Task: estimate the r2SCAN+SOC result for Ti6PtAu [Pm-3].
Answer: near-Fermi-level density of states (DOS, window half-width ≈ 0.4 eV) 1.085 states/eV per atom

Task: estimate the HSE06 hybrid DFT result for a Nb5Sn(100) slab [Cmmm, #65] (t_film = 4.6 Å) (remark: doubtful: it includes the strain energy of another functional's geometry).
Answer: surface energy per unit area 2.06 J/m^2